compound  space group  system  theory  result
Fe2CuAuP2  Cm  -  r2SCAN+rVV10  formation energy per atom -0.20 eV/atom
InTiO3  P2_1/c, #14  -  r2SCAN+U  formation energy per atom -2.61 eV/atom
YMnO2(BO3)  Pnna, #52  -  r2SCAN+U  largest local moment 2.58 μB; Js 0.00 T; ferromagnetic stabilization energy relative to the lowest competing magnetic order -18 meV per magnetic atom
Zn3InAlN4  Pna2_1, #33  -  r2SCAN meta-GGA  volume per atom 12.1 Å³/atom
Mg2CdBi2  P-3m1, #164  start: HSE06  G0W0 from HSE06 with spin-orbit coupling  energy margin of the class assignment at the G0W0 level 0.21 eV; signed inversion gap at the G0W0 level (negative when bands are inverted) -0.85 eV; lasting inversion energy from one-shot GW -0.21 eV
Y2Sn2Te  Amm2, #38  -  r2SCAN meta-GGA  ρ_calc 6.03 g/cm³; E_compound − E_competing phases 275 meV per atom; cohesive energy per atom 4.19 eV/atom; density of states at the Fermi level 0.32 per eV per atom
Er(OH)Se  P6_3mc, #186  -  r2SCAN+rVV10  volume per atom 15.4 Å³/atom
1T-VS2  P-3m1  -  r2SCAN+DMFT at 600 K with a fixed double counting, paramagnetic  DMFT gap in the paramagnetic phase 0.0 eV; DMFT quasiparticle mass enhancement m*/mb 1.42; largest equal-time local moment ⟨m_z²⟩^(1/2) from dynamical mean-field theory (DMFT) 1.80 μB; largest long-lived local moment of the paramagnet along a single axis from dynamical mean-field theory 0.42 μB
Ti4VN4  I4/m, #87  NM calculation  r2SCAN meta-GGA  formation energy per atom -1.72 eV/atom
GaSn3As5  R3m  -  r2SCAN+rVV10  ρ_calc 5.73 g/cm³; E_compound − E_competing phases 43 meV per atom; cohesive energy per atom 3.31 eV/atom; density of states at the Fermi level 0.11 per eV per atom
NiMn2S4  Fd-3m, #227  -  r2SCAN meta-GGA  G-modulus 40 GPa; tensile modulus 102 GPa
Pt2GaB2  R-3, #148  -  r2SCAN meta-GGA  formation energy per atom -0.21 eV/atom